Computed values

| crystal | space group | system | theory | remark | net spin moment of the cell [μB] | largest spin moment on one atom [μB] |
|---|---|---|---|---|---|---|
| RbCrSnSe4 | Pm, #6 | neutral Se vacancy defect (site 3 of 4), 28-atom cell | r2SCAN meta-GGA | - | 12 | 3.126 |
| Al2B5N7 | R3m, #160 | Zn atom occupying a B lattice site (site 2 of 5), 20% Zn | r2SCAN+D4 | doubtful: the moment doesn't fit the electron count, so bands are partly filled on this k-mesh | 0.719 | 0.452 |